First-principles data

Within LAK on r2SCAN geometries, an O atom (bonded to 3 In and 1 Zn; 3.88 Å from the defect) at an O vacancy holding one H (charge +1; as H on metal; the missing O was bonded to 2 In and 2 Zn; nearest metals Zn at 1.9 Å, In at 2.0 Å, In at 2.4 Å, Zn at 2.5 Å and Zn at 3.8 Å) in am-InGaZnO4 (remark: such values missed their lab check; a learned potential made the glass) is found to have a quadrupole coupling C_Q of ¹⁷O of -1.95 MHz.